Computed values

Compound  Case  Method  Minimum bond distance r_min(Mo–Mo) [Å]  Longest Mo-Mo bond distance [Å]  Distance from surface Mo to the bonded C atom of the adsorbate [Å]
clean Mo(110)  surface Mo atom (bonded to 10 Mo, and to C of the adsorbate; level with the adsorbate-free surface's top heavy atom; one of 2 alike) beside intact adsorbed pyridine, coverage 0.89 per nm²  r²SCAN+rVV10  2.64  3.16  2.45